DFT results

formula & space group & system & theory & ionization potential [eV] \\
\hline
LiBe4BN4 & Pmmn & (021) surface & r2SCAN & 4.17 \\
VMoO5 & P4/n & (001) surface & r2SCAN & 6.51 \\
(111) Ba$_{2}$ZnUO$_{6}$ surface & Fm$\bar{3}$m, cubic & - & r2SCAN & 4.65 \\
CaFe2O4 & R-3m & (0001) surface & r2SCAN & 5.53 \\
Cs2LaF5 & Pnma & (101) surface & r2SCAN & 6.88 \\
(102) BaCdSbCl surface & P4/nmm, tetragonal & - & r2SCAN & 3.88 \\
(100) BaAg$_{2}$Se$_{2}$ surface & I4$_{1}$/amd, tetragonal & - & r2SCAN & 4.95 \\
(001) Cs$_{2}$Ba$_{3}$Bi$_{4}$ surface & Pnma, orthorhombic & - & r2SCAN+rVV10 & 2.35 \\
(101) ZrO$_{2}$ surface & P4$_{2}$/nmc, tetragonal & - & r2SCAN & 7.25 \\
(110) Cs$_{4}$SnTe$_{4}$ surface & I$\bar{4}$2m, tetragonal & - & r2SCAN+rVV10 & 3.89 \\
(10$\bar{1}$0) 4H-BaMnO$_{3}$ surface & - & - & r2SCAN+U & 4.25 \\
CdSnSb2 & P-4m2 & (001) surface & r2SCAN+rVV10 & 4.43 \\
(101) Cu$_{2}$GeSb$_{2}$S$_{6}$ surface & P$\bar{4}$2c, tetragonal & - & r2SCAN+rVV10 & 5.18 \\
(100) rocksalt ScN surface & - & - & r2SCAN & 3.69 \\
Mg2SiO4 & Cmc21 & (130) surface & r2SCAN & 5.56 \\
(001) Mg$_{3}$GaN$_{3}$ surface & P2/m, monoclinic & - & r2SCAN & 4.11 \\